Simulation summary

Compound & Symmetry & Method & Result \\
\hline
AgLa3O5 & Pnma, #62 & r2SCAN & density 6.63 g/cm³; energy above competing phases 85 meV/atom; cohesive energy 6.23 eV/atom \\
Y2TaS5 & P-3 & r²SCAN+rVV10 & formation energy -1.9 eV per atom \\